First-principles data

crystal & space group & system & experiment & functional & remark & computed band gap [eV] \\
\hline
SiGe & Pmma & - & Si0.5Ge0.5 (alloy, amorphous): optical gap = 1.43 eV (film, hydrogenated a-Si,Ge:H, about 50 at.% Ge, magnetron sputtered, Tauc plot) & MS2 & - & 0.70 \\
Mg3Ir4Fe & P4/mmm & - & - & HSE & - & 0.00 \\
TlPdSe & C2/m & - & - & GGA-PBEsol & doubtful: it relaxed to a cell whose proportions differ from the given one's by over 8% & 0.00 \\
Sn4Rh3 & R-3m & - & - & HSEsol & - & 0.00 \\
MgZn5O6 & C222 & +1.6% biaxial strain in the (010) plane & - & GGA-PBEsol & - & 0.93 \\
FeTi2BiO6 & I4mm & on the lattice of ScTi2BiO6 & - & GGA-PBEsol & - & 0.00 \\
CdNiF6 & R-3 & - & - & HSE & - & 3.85 \\
Co2RhIrTa4 & Amm2 & - & - & HISS & - & 0.00 \\